Simulation summary

## ZrSiO4 (I41/amd), La on Zr's site next to Y on Zr's site, in its lowest form at each charge
HSEsol results
remark: not checked against measurements
charge-state +1 relaxation volume, Fermi level pinned to the valence band edge: 25.5 Å³
relaxation volume in charge state +1 with the Fermi level at the conduction band minimum: 29.6 Å³

## AlI3* dissociation to AlI2* and I* on the Al/Rh-terminated RhAl(110) surface at a preadsorbed F coverage of 11.9 nm⁻², 1.01 nm² cell
r2SCAN+rVV10//rev-vdW-DF2 results
remark: the same calculation in rev-vdW-DF2 missed its lab check on clean surfaces' barriers; the surface itself rearranges; the layer rearranges into a lower form than its reference; an adsorbed state may be short-lived; it may split as it lands; the layer has a lower arrangement that the search missed; the saddle has no imaginary mode on a rigid slab; counts from the reactant's rearranged layer; may include a further rebuilding of the surface
activation barrier relative to the adsorbed reactant: 0.08 eV

## atomic nitrogen incorporated interstitially just below the Sc-terminated (010) facet of ScSi, axes c < a < b, 1.7 N atoms/nm², most stable site 2.15 to 4.3 Å deep
RPBE on rescaled rev-vdW-DF2 geometries results
remark: the same calculation in rev-vdW-DF2 missed its lab check on pure metals; run without spin, though it may be magnetic; reference state: run without spin, though it may be magnetic
energy difference ΔE with respect to N at the surface adsorption site: 0.00 eV

## Si(111), with one CH3 on each top Si atom, O atom (in HO2Ru; bonded to Ru, and to 2 Si of the surface) of reacted RuO4 (split into HORu (with H from the slab, on C) and 3 × O (on Si)), coverage 0.87 per nm²
r2SCAN+rVV10 results
remark: other products may be lower
O-Ru bond distance: 2.17 Å
shortest O–Si_surf bond distance: 1.68 Å
longest O–Si bond length to the surface: 1.70 Å
height relative to the topmost heavy atom of the surface before adsorption: -1.6 Å

## aqueous-phase reaction of H2O2 with the gallium silicate model cluster Ga(OH)2(H2O)–OSi(OH)3 that breaks the Ga–O bond but preserves the O–O bond, 3 further explicit waters, etchant at 1 mol/L, a path on which the metal first binds the new group
PBE0-D3(BJ)/SMD//B3LYP-D4 results
remark: this method missed its lab check; includes the metal's uptake of water; the metal may hold too few waters; forms with a further bridge, which can be much lower, were left out
free energy of the pre-reaction complex with respect to the isolated reactants at 25 °C: -17.2 kJ/mol
Gibbs energy of activation Δ‡G for TS1 measured from the isolated reactants (formation of the Ga-O bond, 25 °C): 7.8 kJ/mol
Gibbs energy change at 25 °C from the separated reactants to the first intermediate (bond uncleaved, metal bearing a new group other than water): 3.3 kJ/mol
relative Gibbs energy of TS2 (2 H transfers, 25 °C, separated reactants = 0): 4.8 kJ/mol
free energy of intermediate 2, with the bond unbroken and a new non-aqua ligand on the metal centre, relative to the isolated reactants at 25 °C: -9.2 kJ/mol
G_rel of the 3rd TS (2 H transfers, T = 25 °C, separated reactants as reference): 17.5 kJ/mol

## S-adsorbed W(110) (θ = 10.6 S/nm², initially adsorbate-free surface), removal of one surface atom as W(g), 0.85 nm² cell
r2SCAN+rVV10 results
remark: not checked against measurements; an upper bound
lowest removal energy found among the sites, with any ligands supplied by the surface: 9.10 eV

## NH2/NH-terminated β-Si3N4(0001) with 6.0 NH2 nm⁻² and 6.0 NH nm⁻², O atom (in a molecule with no bond to the surface; bonded to C and Hf; O-C 1.43 Å, O-Hf 1.94 Å; one of 3 alike) of intact adsorbed Hf(OtBu)4, coverage 0.67 per nm²
r2SCAN ΔSCF on r2SCAN+rVV10 geometries results
remark: not checked against measurements
core-level O 1s binding-energy shift (relative to O bonded to C and Hf in gaseous Hf(OtBu)4): -0.58 eV
initial-state part of the O 1s shift (relative to O bonded to C and Hf in gaseous Hf(OtBu)4): 0.19 eV
final-state (screening) part of the O 1s shift (relative to O bonded to C and Hf in gaseous Hf(OtBu)4): -0.77 eV

## amorphous multicomponent oxide with In, Ga and Zn cations in a mole ratio of 1:4:1, O atom (bonded to 1 In and 2 Ga; 3.31 Å from the defect) at an O vacancy holding one H (charge +1; as H on metal; the missing O was bonded to 3 Ga; nearest metals Ga at 1.8 Å, Ga at 2.0 Å, Ga at 2.5 Å, Ga at 3.4 Å and In at 3.6 Å)
HSE06 on r2SCAN geometries results
remark: such values missed their lab check; a learned potential made the glass
C_Q(¹⁷O): 5.85 MHz

## Si-O scission by HF with H3PO4 (aqueous, SiO2 modeled as the cluster Si(OSiH3)(OH)F-OSiH3), 3 further explicit waters, etchant at 1 mol/L, its parts already together, associative path
LC-ωPBE-D3(BJ)/SMD//B3LYP-D4 results
remark: this method missed its lab check
free energy of activation ΔG_act (25 °C, max. rise from reactants or any prior minimum): 40.1 kJ/mol
decadic logarithm of the Eyring–Polanyi rate per bond in s⁻¹ at 25 °C with the pre-formed etchant complex at 1 mol dm⁻³: 5.8

## gas-phase protolysis Pt(CH3)2CpI + HI → Pt(CH3)CpI2 + CH4
ωB97M-V//ωB97X-D3(BJ) results
remark: this method missed its lab check on activation energies
enthalpy of the singlet transition state for step 2 of 2 relative to the separated reactants at 298 K: 100.7 kJ/mol

## reactant complex of the gas-phase protolysis Pt(MeCp)(CH3)2(OH) + H2O → Pt(MeCp)(CH3)(OH)2 + CH4, singlet
ωB97X-D3(BJ) results
S_rel (298 K, 1 bar, separated reactants as zero): -135.9 J/(mol K)
overall charge on the first reactant's atoms by Hirshfeld (stockholder) partitioning: 0.10 e

## bare Al(111) surface, band of the rock of CH3 bonded to N (the 3rd highest in wavenumber of 4 such; 2 modes per cell) at the reacting site after the step SiMe3(NMe2) → SiMe3* + NMe2*, 1.1 nm² cell
r2SCAN+rVV10 results
remark: such values missed their lab check in r2SCAN+rVV10; the product may have lower forms
harmonic vibrational frequency of the band's lowest mode: 1066 cm⁻¹
harmonic wavenumber of the highest mode in the band: 1095 cm⁻¹

## HCOOH* → COOH* + H* on Ru(10-15) precovered with 5.9 C2H5/nm², 1.35 nm² cell
r2SCAN+rVV10//rev-vdW-DF2 results
remark: the same calculation in rev-vdW-DF2 missed its lab check on clean surfaces' barriers; the layer rearranges into a higher form than its reference, and a lower one may exist; the layer has a lower arrangement that the search missed; the search may have missed a lower arrangement of the layer
activation barrier relative to the adsorbed reactant: 0.61 eV

## heavily doped InP (F-43m) with 3.12% substitution of In by Mn ([Mn] = 6.1×10²⁰ cm⁻³), periodic array of neutral dopants, at the undoped r2SCAN+rVV10 lattice, site symmetry -43m, no spin-orbit coupling
r²SCAN results
remark: not checked against measurements
spectral weight of the unfolded band at the Fermi surface: 78 %
relative Mn weight in the band's Fermi-surface states: 9.9 %
fraction of the band on the replaced host atom prior to doping, at the Fermi surface: 0.8 %

## SiO2 (amorphous, low density), reaction Si-O + NH3 → Si-NH2 + H-O of one molecule with one Si-O bond, at one 1.63 Å bond picked as typical, with the attacked Si bonded to 4 O, and the leaving O to 2 Si at an angle of 136° to the bond
rev-vdW-DF2 on r2SCAN+rVV10 geometries results
remark: not checked against measurements; the glass is a bond-switching model
energy of the molecular precursor state relative to the gas-phase molecule plus the empty glass: 0.05 eV

## 4H-SiC (P63mc, no. 186), defect pair of a Si-on-C antisite and a substitutional Ga impurity at the Si site, 4H polytype, charge 0, spin 1/2, on the hexagonal site of Si and the quasi-cubic site of C, about Cs symmetry
r2SCAN on HSE06 geometries results
spin population summed over all C atoms: 0.40 electrons
spin population summed over all Ga atoms: 0.15 electrons
spin population summed over all Si atoms: 0.45 electrons

## corundum (Al2O3), defect pair of a substitutional Y impurity at the Al site and a substitutional Hf impurity at the Al site, charge 0, spin 1/2, about C3 symmetry, nucleus: Hf with 6 O at 2.04 to 2.14 Å, part of the defect and with the most spin
PBEsol on HSE06 geometries results
remark: hardly checked against measurements for such a metal; the orbital term is left out, and may be large; the isotropic part lacks core polarization
Hf-177 isotropic HFCC: 60.8 MHz
¹⁷⁷Hf dipolar HFC A_dip (A∥ = A_iso + 2A_dip): 10.5 MHz

## decomposition of surface-bound ZrBr2 to surface-bound ZrBr and Br on Si-terminated ZrSi2(021) (c < a < b)
rev-vdW-DF2 results
length of the breaking Zr-Br bond in the transition state: 3.17 Å
imaginary frequency of the transition state (magnitude, rigid slab): 72 cm⁻¹
q_ads(TS), net Bader charge: 0.31 e
change in forward activation energy on including zero-point energy: -0.01 eV

## fluorinated anatase TiO2(101) at 10.3 F/nm², reaction Ti(Me2amd)* + F* + H(Me2amd)(g) → Ti(Me2amd)2* + HF(g) (Me2amd = N,N'-dimethylacetamidinate) at a top Ti atom (originally bonded to 4 O and 2 F), 1.16 nm² cell
RPBE//r2SCAN+rVV10 results
remark: not checked against measurements; a state may be metastable
ligand uptake energy (negative = exothermic): 1.82 eV

## amorphous multicomponent oxide with In, Ga and Zn cations in a mole ratio of 1:2:1, O atom (neighbours Ga at 1.81 Å (which has 4 O), Zn at 1.98 Å (4 O), In at 2.06 Å (5 O)), defect-free, quenched sample 5, 1 eV broadening, energy scale calibrated to ZnO's measured peak
LAK with a full core hole on r2SCAN geometries results
remark: not checked against measurements; a learned potential made the glass
peak absorption cross section at the oxygen K edge (1st peak out of 3): 0.79 Mb
O K-edge absorption cross section at the 2nd of 3 peaks: 1.08 Mb
O K-edge absorption cross section at the 3rd of 3 peaks: 0.36 Mb

## a-In-Zn-O (cation ratio In:Zn = 5:1), O atom (bonded to 3 In and 1 Zn at 2.02 to 2.63 Å), defect-free, quenched sample 5
LAK on r2SCAN geometries results
remark: such values missed their lab check; a learned potential made the glass
C_Q(¹⁷O): 2.96 MHz

## RuAl (Pm-3m), cleavage through a sheet of Al on Ru sites in the (110) plane, 1.99 Al per nm² or 1 per 4 primitive cells of the plane, neutral cell, cut between atomic planes 2.11 Å apart, with Ru and Al outermost on both sides
r²SCAN results
remark: r2SCAN probably overstates the clean faces' magnetism
unrelaxed E_sep (opening δ = 2.2 Å): 4.260 J/m^2
unrelaxed W_sep at large separation: 4.624 J/m^2

## Ta(NMe2)5 adsorbed on bare GaAs(110), coverage 0.74 per nm², intact
RPBE-D3//r2SCAN+rVV10 results
remark: the same calculation in r2SCAN+rVV10 missed its lab check
energy of adsorption, negative when adsorption is favorable: -0.91 eV

## the reaction CNH2* → NH2* + C* on Al-terminated Ni2Al3(10-11)
RPBE//rev-vdW-DF2 results
activation barrier relative to the adsorbed reactant: 0.63 eV